1. α-WB [I4_1/amd, tetragonal], V_W[0]: r²SCAN with the RPA's correction energy to create a vacancy of the most electropositive constituent (RPA-corrected) 1.61 eV
2. FeHf14ZrO32 [P1, triclinic]: r²SCAN shear modulus G 92 GPa, Young's modulus E 240 GPa
3. TaCoSi [Pnma]: r²SCAN elongation of the Wulff shape 1, particle flatness (Wulff model) 1.01, fraction of the Wulff shape covered by the predominant {hkl} family 37 %, area-weighted mean surface energy from the Wulff construction 2.885 J m⁻², E_f of a 5 nm nanoparticle -0.381 eV/atom, degree of sphericity of the equilibrium crystal habit 0.95
4. MgSnP2 [I-42d, tetragonal]: HSE06 theoretical minimum direct energy gap 2.10 eV
5. Y2AuAl6Ge4 [R-3m]: r²SCAN cell volume per atom 20 A^3/atom
6. TcPdAl2(211) surface [P4/mmm, tetragonal]: r²SCAN work function 4.5 eV
7. LaBi3Se6 [P2_1/m, monoclinic]: r²SCAN+rVV10 B_0 40 GPa
8. ordered GeSe0.25S0.75 [P-1, triclinic], Na_Ge: a hydrogen-like model (on r²SCAN+rVV10's band mass) (remark: a hydrogen-like estimate) acceptor level above the VBM 0.04 eV, trap depth of the deepest defect level, relative to the nearest band edge 0.04 eV